[RPBE] ruthenium segregated at the Ir(111)∥N-terminated wz-AlN(000-1) coincidence interface, area per solute 0.77 nm², supercell with 4:3 surface cells, rotation angle 30°, in-plane strains in AlN of 1% and 1% (remark: the same calculation in r2SCAN missed its lab check; an idealized interface, with no sites tried inside the AlN; the fracture surfaces are metastable): free-surface minus interface segregation energy per solute atom (Rice-Wang, negative = embrittling), with the solute on the Ir fracture surface = -0.05 eV
[RPBE] Nb at the Rh Σ11 (113) symmetric tilt GB with [1-10] tilt axis (fcc), one solute per 0.84 nm² of boundary area (remark: only its sign in r2SCAN was checked against measurements): Rice-Wang change in cleavage work per impurity atom (negative when embrittling), impurity left in place on cleavage = 0.04 eV
[DFT (PBEsol)] Cl substituting for Sc at the metastable form of the coincidence interface of Al3Sc(111) with N-terminated wurtzite AlN(000-1), one solute atom per 1.16 nm², matched at 4:13 surface cells, rotated by 13.9°, AlN strained by 3.2% and 3.2% (remark: the same calculation in r2SCAN missed its lab check; an idealized interface, with no sites tried inside the AlN; the clean interface may be only metastable; the conductor would break within itself first; the fracture surfaces are metastable; includes a transfer of charge that parted faces wouldn't have): Rice-Wang change in cleavage work per impurity atom (negative when embrittling), impurity left on the AlN side of the cleaved interface = -0.57 eV
[r2SCAN meta-GGA] P at the coincidence interface of Cu(001) with TiN(001), one solute atom per 0.83 nm², matched at 13:9 surface cells, rotated by 33.7°, TiN strained by 1.5% and 1.5% (remark: this method missed its lab check; an idealized interface, with no sites tried inside the TiN): free-surface minus interface segregation energy per solute atom (Rice-Wang, negative = embrittling), with the solute on the Cu fracture surface = -0.92 eV, change in work of separation per unit area (solute on the Cu fracture surface) = -0.18 J/m^2
[r2SCAN meta-GGA] Si impurity at the coincidence interface of (111)-oriented Rh and (0001)-oriented Ti, 1 solute per 1.00 nm², 16:13 surface unit cell match, twist angle 13.9°, Ti strain 1.6% and 1.6% (remark: this method missed its lab check; an idealized interface, with no sites tried inside the Ti; a lower structure may exist; the conductor would break within itself first): free-surface minus interface segregation energy per solute atom (Rice-Wang, negative = embrittling), with the solute on the Rh fracture surface = -0.66 eV, change in work of separation per unit area (solute on the Rh fracture surface) = -0.11 J/m^2
[r2SCAN meta-GGA] Zr at the coincidence interface between Ru(0001) and bcc Ta(110), 1 solute per 0.76 nm², 6:5 surface unit cell match, twist angle 19.5°, Ta strain 0.2% and -1.8% (remark: this method missed its lab check; an idealized interface, with no sites tried inside the Ta; the conductor would break within itself first): free-surface minus interface segregation energy per solute atom (Rice-Wang, negative = embrittling), with the solute on the Ta fracture surface = 1.06 eV, change in work of separation per unit area (solute on the Ta fracture surface) = 0.22 J/m^2
[DFT (PBEsol)] Mg at the Σ9 (114)[1-10] symmetric tilt grain boundary in bcc W, one solute atom per 0.85 nm² (remark: only its sign in r2SCAN was checked against measurements): Rice-Wang change in cleavage work per impurity atom (negative when embrittling), impurity left in place on cleavage = -1.11 eV
[DFT (PBEsol)] Be at the Mo(001)/TiN(001) coincidence interface, area per solute 0.79 nm², supercell with 8:9 surface cells, rotation angle 45°, in-plane strains in TiN of -0.7% and -0.7% (remark: the same calculation in r2SCAN missed its lab check; an idealized interface, with no sites tried inside the TiN): free-surface minus interface segregation energy per solute atom (Rice-Wang, negative = embrittling), with the solute on the Mo fracture surface = 0.50 eV